At the r2SCAN level, AuPd5As2 [Immm] shows a field gradient Vzz (Au) of 9.85 ×10²¹ V/m², a field gradient's asymmetry (Au) of 0.63, a quadrupole coupling size (Au) of 130 MHz and a highest NQR line (Au) of 69.3 MHz. According to r2SCAN, PtTi [Pnma] has a field gradient Vzz (Pt) of 20.1 ×10²¹ V/m² and a field gradient's asymmetry (Pt) of 0.01. At the r2SCAN+rVV10 level, HgRbSbSe3 [P2_1/c] shows a field gradient Vzz (Hg) of -15.3 ×10²¹ V/m² and a field gradient's asymmetry (Hg) of 0.49. At the r2SCAN+rVV10 level, ULi2K2Se4 [C2/m] shows a field gradient Vzz (K) of -0.51 ×10²¹ V/m², a field gradient's asymmetry (K) of 0.24, a field gradient Vzz (Li) of -0.029 ×10²¹ V/m² and a field gradient's asymmetry (Li) of 0.41. At the r2SCAN level, Au2Ag2Mg7 [Imm2] shows a field gradient Vzz (Au) of 5.34 ×10²¹ V/m², a field gradient's asymmetry (Au) of 0.83, a quadrupole coupling size (Au) of 70.7 MHz and a highest NQR line (Au) of 39.2 MHz. According to r2SCAN, PtNi3Sr2Ge4 [P-4m2] has a field gradient Vzz (Pt) of 5.29 ×10²¹ V/m² and a field gradient's asymmetry (Pt) of 0.00. According to r2SCAN, Sn4CuIr [I4/mcm] has a field gradient Vzz (Ir) of 0.77 ×10²¹ V/m², a field gradient's asymmetry (Ir) of 0.00, a quadrupole coupling size (Ir) of 15.2 MHz and a highest NQR line (Ir) of 7.60 MHz. At the r2SCAN level, AuPdTi4 [P4/mmm] shows a field gradient Vzz (Au) of -21.5 ×10²¹ V/m² and a field gradient's asymmetry (Au) of 0.00. According to r2SCAN, AuNa5O2Se [P4/mmm] has a field gradient Vzz (Au) of -53.7 ×10²¹ V/m², a field gradient's asymmetry (Au) of 0.00, a quadrupole coupling size (Au) of 710 MHz and a highest NQR line (Au) of 355 MHz. According to r2SCAN, AlGa4IrSc [P4/mmm] has a field gradient Vzz (Ir) of 5.47 ×10²¹ V/m² and a field gradient's asymmetry (Ir) of 0.00. At the r2SCAN level, Pt2CoFe2 [C2/m] shows a field gradient Vzz (Pt) of -4.64 ×10²¹ V/m² and a field gradient's asymmetry (Pt) of 0.53. At the r2SCAN level, IrRh3K4Se8 [R-3m] shows a field gradient Vzz (Ir) of 7.62 ×10²¹ V/m², a field gradient's asymmetry (Ir) of 0.00, a quadrupole coupling size (Ir) of 150 MHz and a highest NQR line (Ir) of 75.2 MHz.